Simulation summary

We ran r2SCAN+rVV10 on HfAc2Rb2S6 (C2/m) and found that its per-atom electron population of the occupied Rb(4p) states is 6.0, its occupied Rb 4p band center relative to the valence band maximum is -9.96 eV, its per-atom electron population of the occupied Ac(6d) states is 1.7, its per-atom electron population of the occupied Ac(5f) states is 0.5, its occupied Ac 5f band center relative to the valence band maximum is -2.24 eV and its per-atom electron population of the occupied Hf(5d) states is 2.5.

We ran r2SCAN meta-GGA on DyPrS3 (Pnma) and found that its electron effective mass is 0.40 m_0.

When InMnCsF6 (Imma) is calculated with r2SCAN+U, the separation of the two highest valence bands in the VBM spin channel is 0.37 eV.

When Nb5Si4 (P6_3/mcm) is calculated with r2SCAN meta-GGA, the bulk modulus K is 195 GPa.

We ran r2SCAN meta-GGA on PdCo8 (I4/mmm) and found that its enthalpy of formation is 0.04 eV/atom.

We ran r2SCAN meta-GGA on Cu5Zn2Al2 (C2/m) (remark: metallic, and in good metals electrons carry most of the heat) and found that its bulk modulus divided by modulus of rigidity is 3.33, its speed of sound (longitudinal) is 5.10 km s⁻¹, its v_t is 2.36 km s⁻¹, its Debye sound velocity v_D is 2.66 km s⁻¹, its Θ_D is 341 K and its minimum lattice thermal conductivity κ_min is 1.0 W/m·K.

We ran r2SCAN meta-GGA on Ru5Nb2Ge (Pbam) and found that its reflectance dip wavelength is 620 nm and its reflectance R(λ_dip) is 56 %.

We ran r2SCAN meta-GGA on AlZrPt2 (P6_3/mmc) and found that its real dielectric function ε_1(633 nm) is 8.7 and its imaginary part of the dielectric function at 633 nm is 11.